DFT results

AlB2 (P6/mmm) (+3.6% shear strain between [11-20] and [1-100]) was studied in r2SCAN, where its density of states within about 0.2 eV of the Fermi level equals 0.116 states/eV per atom, its energy relative to the unstrained cell equals 8.778 meV/atom and its shear stress equals 9.018 GPa.
hcp Al ([0001] axis strained uniaxially by +0.8%) was studied in LDA, where its density of states within about 0.2 eV of the Fermi level equals 0.421 states/eV per atom and its mean Fermi velocity equals 14.70 10⁵ m/s.
Within PBEsol, Sc2CoAs (scandium cobalt arsenide) (Amm2, #38) (under biaxial strain of -1.2% in the (010) plane) is found to have a density of states within about 0.2 eV of the Fermi level of 0.765 states/eV per atom, a mean Fermi velocity of 2.202 10⁵ m/s, an energy relative to the unstrained cell of 2.898 meV/atom and a mean in-plane stress, positive in tension of -2.111 GPa.
VPt2Te6 (vanadium platinum telluride) (P-3m1, #164) was studied in PBEsol+SOC, where its density of states within about 0.2 eV of the Fermi level equals 0.529 states/eV per atom, its largest spin moment on one atom equals 1.803 μB and its largest orbital moment on one atom, in size equals 0.083 μB.
β-CNb2 (at 9 GPa) was studied in LDA, where its density of states within about 0.2 eV of the Fermi level equals 0.445 states/eV per atom.
Within PBEsol, Ti4InN2S (P-6m2) (-2.4% biaxial strain in the (11-20) plane) is found to have a density of states within about 0.2 eV of the Fermi level of 0.488 states/eV per atom, an energy relative to the unstrained cell of 16.77 meV/atom and a mean in-plane stress, positive in tension of -8.924 GPa.
the Ir-Zn-Ga compound Ir2ZnGa (Fm-3m, #225) was studied in TM, where its density of states within about 0.2 eV of the Fermi level equals 0.237 states/eV per atom and its mean Fermi velocity equals 9.823 10⁵ m/s.
the Ag-Pd-Al compound Ag5Pd3Al (Imm2, #44) (biaxially strained by +2.4% in the (010) plane, cell otherwise fixed) was studied in OFR2, where its density of states within about 0.2 eV of the Fermi level equals 0.301 states/eV per atom.
Mo2O3 (R-3c) (-1% uniaxial strain along [11-20]) was studied in PBEsol, where its density of states within about 0.2 eV of the Fermi level equals 0.152 states/eV per atom, its energy relative to the unstrained cell equals 1.102 meV/atom and its uniaxial stress, positive in tension equals -3.258 GPa.
Within r2SCAN+D3(BJ), C4Ge3Si3 (Imm2, #44) ([010], [100] shear strain component = +0.75%) is found to have a density of states within about 0.2 eV of the Fermi level of 0.115 states/eV per atom.
the Rh-Pt compound RhPt7 (Fm-3m, #225) (keeping the RhLi7 lattice) was studied in r2SCAN, where its density of states within about 0.2 eV of the Fermi level equals 1.999 states/eV per atom.
Pd6CdSb (P4/mmm) (on the lattice of Pd6InSb) was studied in N12, where its density of states within about 0.2 eV of the Fermi level equals 0.643 states/eV per atom.
Within PBEsol, the Mg-Lu-Rh-Cu compound MgLu3Rh3Cu2 (Amm2, #38) (biaxially strained by +1.6% in the (001) plane, cell otherwise fixed) is found to have a density of states within about 0.2 eV of the Fermi level of 0.431 states/eV per atom, an energy relative to the unstrained cell of 6.609 meV/atom and a mean in-plane stress, positive in tension of 3.805 GPa.
Within r2SCAN, Nb2RuCo3 (R-3m) is found to have a density of states within about 0.2 eV of the Fermi level of 1.429 states/eV per atom.
Within PBEsol, delta-NbNi3 ([100] axis strained uniaxially by -3%) is found to have a density of states within about 0.2 eV of the Fermi level of 0.643 states/eV per atom, an energy relative to the unstrained cell of 10.82 meV/atom and a uniaxial stress, positive in tension of -9.568 GPa.
the Ag-Au-Cu compound AgAu5Cu (Imm2, #44) was studied in AM05, where its density of states within about 0.2 eV of the Fermi level equals 0.261 states/eV per atom.